Calculations on F on O's site in amorphous In-Ga oxide (In:Ga = 2:1) (at an O site originally bonded to Ga at 1.87 Å, Ga at 1.92 Å, In at 2.24 Å) with HSE06 (remark: a learned potential made the glass; not checked against measurements; one site in one model; may include the glass's own relaxation; includes a lasting rearrangement of the glass) yield a transition level (+1/−1) below E_c of -0.75 eV. With r²SCAN, we obtain for N occupying the oxygen site in amorphous 5:1:6 In-Ga-Zn oxide (originally fourfold-coordinated O site, 1.99 Å to Zn, 2.05 Å to In, 2.12 Å to Zn, 2.31 Å to In) (remark: a learned potential made the glass; not checked against measurements, and a related check on crystals missed; a single hole may be bound too weakly; one site in one model; in a larger cell the conduction band may take its electrons) an acceptor level (0/−1) below E_c of -0.34 eV and an acceptor ionization energy (0/−1) of 1.45 eV.